the decomposition of surface-bound SiHF$_3$ to surface-bound SiHF$_2$ and fluorine adatom on Rh(111) was studied in harmonic transition-state theory on r2SCAN+rVV10//rev-vdW-DF2 (remark: the same calculation in rev-vdW-DF2 missed its lab check on barriers; it probably has a faster way to split; DFT didn't follow the whole path; the slab's lower magnetic state isn't used), where its log10 of the forward rate coefficient in s⁻¹ at 200 °C equals 4.1, its log10 of the forward rate coefficient in s⁻¹ at 300 °C equals 5.4, its log10 of the forward rate coefficient in s⁻¹ at 400 °C equals 6.4, its lg(k$_{rev}$/s⁻¹) at 300 °C, site-normalised, unit coverages equals 10.0 and its log10 of the probability of reaction per surface impingement from the gas at 300 °C equals -6.9.
the reaction Mo(CH2CHCH2)Cp(CO)2* + O* → Mo(CH2CHCH2)Cp(CO)* + CO2* on Mo(110) was studied in harmonic transition-state theory on rev-vdW-DF2 (remark: this method missed its lab check on barriers), where its log10 k$_{fwd}$ (s⁻¹ per site, unit coverages) at 200 °C equals -6.7, its log10 k$_{fwd}$ (s⁻¹ per site, unit coverages) at 300 °C equals -3.2, its log10 k$_{fwd}$ (s⁻¹ per site, unit coverages) at 400 °C equals -0.7 and its lg(k$_{rev}$/s⁻¹) at 300 °C, site-normalised, unit coverages equals 9.5.
Within harmonic transition-state theory on r2SCAN+rVV10//rev-vdW-DF2, the surface reaction CCN_ads → CN_ads + C$_{ads}$ over Ru(10$\bar{1}$5) (remark: the same calculation in rev-vdW-DF2 missed its lab check on barriers) is found to have a log10 of the forward rate coefficient in s⁻¹ at 200 °C of 0.8, a log10 of the forward rate coefficient in s⁻¹ at 300 °C of 2.9, a log10 of the forward rate coefficient in s⁻¹ at 400 °C of 4.4 and a lg(k$_{rev}$/s⁻¹) at 300 °C, site-normalised, unit coverages of -4.2.
Within harmonic transition-state theory on optB88-vdW//rev-vdW-DF2, the reaction TiBr2* + H* → TiBr* + HBr* on Si-terminated C49-TiSi2(021) (axes a < c < b) (remark: the same calculation in rev-vdW-DF2 missed its lab check on barriers) is found to have a log10 k$_{fwd}$ (s⁻¹ per site, unit coverages) at 200 °C of -2.9, a log10 k$_{fwd}$ (s⁻¹ per site, unit coverages) at 300 °C of -0.1, a log10 k$_{fwd}$ (s⁻¹ per site, unit coverages) at 400 °C of 1.9 and a lg(k$_{rev}$/s⁻¹) at 300 °C, site-normalised, unit coverages of 11.3.
the ring-opening step cyclo[CCHCHCHCH]* -> CHCHCHCHC* on the Ir(111) surface was studied in harmonic transition-state theory on RPBE//rev-vdW-DF2, where its log10 of the forward rate coefficient in s⁻¹ at 200 °C equals 3.9, its log10 of the forward rate coefficient in s⁻¹ at 300 °C equals 5.5, its log10 of the forward rate coefficient in s⁻¹ at 400 °C equals 6.7 and its log10(k$_{rev}$/s⁻¹) at 300 °C equals -1.0.